| Compound | Symmetry | Case | Theory | Remark | Result |
|---|---|---|---|---|---|
| zinc-blende gallium monoarsenide | F-43m | Ta in an interstitial position, charge +2, spin 3/2, about Td symmetry, nucleus: Ga with 4 As at 2.44 to 2.47 Å, 6.22 Å from the atom with the most spin, mean of 12 alike | DD-PBE0 on HSE06 geometries | - | local spin population from Voronoi analysis 0.002 electrons |
| a C vacancy near the interface of SiO2 on 4H-SiC(1-100) | - | 5.6 Å into the 4H-SiC from interface 2, at a site bonded to 4 Si, Fermi level at the VBM of 4H-SiC, against graphite | HISS | one site in one model; not checked against measurements | formation energy (q = +2) 1.43 eV; formation energy (q = +1) 3.33 eV; formation energy (q = 0) 5.41 eV; formation energy (q = -1) 8.41 eV; formation energy (q = -2) 11.62 eV |
| interstitially incorporated C close to where the Al2O3 film meets the 4H-SiC(0001) substrate | - | 0.7 Å into the amorphous Al2O3 from interface 1, the Si face, (0001), of 4H-SiC against Al2O3, bonded to 1 C + 3 Si at charge +2, bonded to 4 Si at charge -2 | HISS | one site in one model; includes a wider rearrangement of the stack; the defect moves or rebonds away from this site; not converged with the cell's size; its depth differs with its charge; the same calculation in HSE06 missed its lab check | effective correlation energy U_eff at charge state 0 1.07 eV |
| amorphous In-Ga-O with In:Ga = 1:2 | - | O atom (bonded to 1 In and 3 Ga at 1.90 to 2.19 Å), sample 7, generated by quenching, no defect introduced | HSE06 on r²SCAN geometries | such values missed their lab check; a learned potential made the glass; the sign means little, as η is near 1 | ¹⁷O quadrupole coupling C_Q (eQV_zz/h) 2.90 MHz |
| AlN(10-10) slab with each top Al terminated by a single NH2 and each top N by a single H | - | surface N atom (bonded to 2 H and Al, and to Zr of the adsorbate; 0.1 Å above the adsorbate-free surface's top heavy atom; one of 2 alike) beside intact adsorbed ZrCl4, surface concentration Γ = 1.08 nm⁻² | r²SCAN ΔSCF on r²SCAN+rVV10 geometries | its lab check passed, but had no case like this | EB(N 1s) (adsorbate-free surface E_vac = 0, calibrated to one experimental line) 402.62 eV; N 1s relative binding energy (substrate line set to zero) 1.75 eV; initial-state component of the N 1s binding energy shift with respect to the substrate line 0.87 eV; N 1s XPS shift due to final-state effects, measured from the substrate's own peak 0.88 eV |
| 4H-carborundum | - | pair made of a Si antisite on the C site and a C antisite on the Si site, ground-state configuration in each charge state | HSE06 | not checked against measurements | change in defect formation energy at -1.5% volumetric strain under hydrostatic deformation, charge state 0 97 meV; change in defect formation energy at +1.5% volumetric strain under hydrostatic deformation, charge state 0 -96 meV; strain-induced shift in formation energy under -2% in-plane biaxial strain on (001), charge state q = 0 222 meV; strain-induced shift in formation energy under +2% in-plane biaxial strain on (001), charge state q = 0 -229 meV; ΔE_form (-1% strain, uniaxial stress ∥ [100], q = 0, most stable orientation) 37 meV; ΔE_form (+1% strain, uniaxial stress ∥ [100], q = 0, most stable orientation) -49 meV |
| aqueous cleavage of the Si-H bond of Si(OH)-H on an edge of a ten-atom cage cut from silicon and capped with H, as on a (100) face (a cluster model of silicon) by F⁻ with NH4⁺ | - | 3 extra explicit H2O, [preassociated etchant] = 1 M, associative mechanism | B3LYP-D4/C-PCM | this method missed its lab check | G(top) − G(bottom) at 25 °C for the two points that set the ωB97M-V barrier 89.4 kJ mol⁻¹ |
| amorphous-phase Ta2O5 | - | reaction Ta-O + H2S → Ta-SH + H-O of one molecule with one Ta-O bond, for one 1.94 Å Ta–O bond selected for low product energy, attacked Ta coordinated by 6 O, leaving O by 2 Ta, Ta–O–Ta angle 133° | rev-vdW-DF2 on r²SCAN+rVV10 geometries | barely checked against measurements; a learned potential made the glass; other bonds change too; probably about 0.2 eV too low, to judge by coupled cluster on molecules; the search is unsure in glasses with a metal; includes the molecule's move from another atom, where it may react more easily; the attacked bond doesn't fully break; a higher saddle may lie on the way | ETS − E(lowest state of the molecule beside the bond) 3.30 eV |
| the gas-phase dissociative electron attachment e⁻ + GeMe3(iPr) → GeMe2(iPr)⁻ + CH3 | - | - | CCSD(T)//ωB97X-D3(BJ) | not checked against measurements | thermochemical threshold at 0 K 2.11 eV |
| a free-standing (110) film of 6 cation layers cut from tetragonal (P42/nmc) Hf0.5Zr0.5O2 | - | indexed on a 3.6 × 3.6 × 5.2 Å cell, Hf and Zr in alternate planes, with 1 × (3 O replaced by 2 N) on each face per 26 Å² cell | r²SCAN+rVV10 | not checked against measurements; it may have no barrier to the lower form; only metastable | diagonal component of the surface stress tensor along the 5.06 Å cell edge (tension positive) -2.55 N/m; surface stress σs perpendicular to the 5.06 Å cell vector (negative if compressive) 1.61 N/m; magnitude of the shear component of the surface stress along the 5.06 Å axis 0.48 N/m |
| uncovered (111) face of iridium | - | C atom (bonded to H, 2 C and Co, and to Ir of the surface) of intact adsorbed CoCp2, surface concentration Γ = 0.98 nm⁻² | r²SCAN ΔSCF on r²SCAN+rVV10 geometries | not checked against measurements; partly dissociated, with a bond stretched by over 18%; may be in another magnetic state | work-function-corrected C 1s binding energy shift vs. C with 4 bonded H neighbours in CH4 vapour (Φ of the adsorbate-free surface added) -1.17 eV; C 1s binding-energy shift excluding final-state relaxation, with the pre-adsorption surface work function added (reference: C bonded to 4 H in gas-phase CH4) 2.98 eV; final-state (FS) term of the C 1s CLS (ref. C bound to 4 H in CH4 gas, adsorbate-free surface WF added) -4.15 eV |
| La_Ru in a-Ru46W28N26 | - | unweighted average over sites | r2SCAN | not checked against measurements; a learned potential made the glass; only 2 sites gave a value | E_f of the substitutional defect relative to bulk La and bulk Ru 0.13 eV |